* gas-phase reaction B(NH2)3 → B(NH2)2 + NH2: a collision-limit estimate on ωB97M(2)//PBE0-D3(BJ) (remark: not checked against measurements) log10 of an upper bound on the high-pressure rate constant in s⁻¹ (200 °C) -40.0, log10 of an upper bound on the high-pressure rate constant in s⁻¹ (300 °C) -29.9, log10 of an upper bound on the high-pressure rate constant in s⁻¹ (400 °C) -22.8
* gas-phase reaction AlH2(NHMe) → AlH2 + NHMe: a collision-limit estimate on PBE0-D3(BJ) (remark: not checked against measurements) log10 of an upper bound on the high-pressure rate constant in s⁻¹ (200 °C) -25.9, log10 of an upper bound on the high-pressure rate constant in s⁻¹ (300 °C) -18.2, log10 of an upper bound on the high-pressure rate constant in s⁻¹ (400 °C) -12.8
* gas-phase reaction InMe2(OSiH3) → InMe2 + OSiH3: a collision-limit estimate on ωB97M-V//PBE0-D3(BJ) (remark: not checked against measurements) log10 of an upper bound on the high-pressure rate constant in s⁻¹ (200 °C) -27.9, log10 of an upper bound on the high-pressure rate constant in s⁻¹ (300 °C) -19.8, log10 of an upper bound on the high-pressure rate constant in s⁻¹ (400 °C) -14.1
* gas-phase reaction [YBr3]2 → 2 YBr3: a collision-limit estimate on ωB97M(2)//PBE0-D3(BJ) (remark: not checked against measurements) log10 of an upper bound on the high-pressure rate constant in s⁻¹ (200 °C) -4.2, log10 of an upper bound on the high-pressure rate constant in s⁻¹ (300 °C) -0.2, log10 of an upper bound on the high-pressure rate constant in s⁻¹ (400 °C) 2.7
* gas-phase reaction AsH2(vinyl) → AsH2 + vinyl: a collision-limit estimate on r²SCAN-D4//PBE0-D3(BJ) (remark: not checked against measurements) log10 of an upper bound on the high-pressure rate constant in s⁻¹ (200 °C) -12.0, log10 of an upper bound on the high-pressure rate constant in s⁻¹ (300 °C) -6.7, log10 of an upper bound on the high-pressure rate constant in s⁻¹ (400 °C) -2.9
* the gas-phase reaction GeCl3I → GeCl2I + Cl: a collision-limit estimate on ωB97M(2)//PBE0-D3(BJ) (remark: not checked against measurements) log10 of an upper bound on the high-pressure rate constant in s⁻¹ (200 °C) -22.4, log10 of an upper bound on the high-pressure rate constant in s⁻¹ (300 °C) -15.4, log10 of an upper bound on the high-pressure rate constant in s⁻¹ (400 °C) -10.5
* the gas-phase reaction SbPh3 → SbPh2 + Ph: a collision-limit estimate on ωB97M-V//PBE0-D3(BJ) (remark: not checked against measurements) log10 of an upper bound on the high-pressure rate constant in s⁻¹ (200 °C) -11.7, log10 of an upper bound on the high-pressure rate constant in s⁻¹ (300 °C) -6.1, log10 of an upper bound on the high-pressure rate constant in s⁻¹ (400 °C) -2.2
* gas-phase reaction PCl2(NH2) → PCl2 + NH2: a collision-limit estimate on ωB97M(2)//PBE0-D3(BJ) (remark: not checked against measurements) log10 of an upper bound on the high-pressure rate constant in s⁻¹ (200 °C) -20.0, log10 of an upper bound on the high-pressure rate constant in s⁻¹ (300 °C) -13.4, log10 of an upper bound on the high-pressure rate constant in s⁻¹ (400 °C) -8.8
* gas-phase reaction RhCp(CO)(PF3) → RhCp(CO) + PF3: a collision-limit estimate on r²SCAN-D4//PBE0-D3(BJ) (remark: not checked against measurements; the program warned about an electronic state; a ground state's spin is unsure) log10 of an upper bound on the high-pressure rate constant in s⁻¹ (200 °C) -8.2, log10 of an upper bound on the high-pressure rate constant in s⁻¹ (300 °C) -3.4, log10 of an upper bound on the high-pressure rate constant in s⁻¹ (400 °C) -0.1
* the gas-phase reaction ScCp2(NMe2) → ScCp2 + NMe2: a collision-limit estimate on ωB97M(2)//PBE0-D3(BJ) (remark: not checked against measurements) log10 of an upper bound on the high-pressure rate constant in s⁻¹ (200 °C) -15.7, log10 of an upper bound on the high-pressure rate constant in s⁻¹ (300 °C) -9.4, log10 of an upper bound on the high-pressure rate constant in s⁻¹ (400 °C) -5.0
* gas-phase reaction Mo(C6H6)(CO)3 → Mo(CO)3 + C6H6: a collision-limit estimate on r²SCAN-D4//PBE0-D3(BJ) (remark: not checked against measurements) log10 of an upper bound on the high-pressure rate constant in s⁻¹ (200 °C) -8.2, log10 of an upper bound on the high-pressure rate constant in s⁻¹ (300 °C) -3.5, log10 of an upper bound on the high-pressure rate constant in s⁻¹ (400 °C) -0.2
* gas-phase reaction Sn(NHMe)4 → Sn(NHMe)3 + NHMe: a collision-limit estimate on PBE0-D3(BJ) (remark: not checked against measurements) log10 of an upper bound on the high-pressure rate constant in s⁻¹ (200 °C) -7.6, log10 of an upper bound on the high-pressure rate constant in s⁻¹ (300 °C) -2.8, log10 of an upper bound on the high-pressure rate constant in s⁻¹ (400 °C) 0.5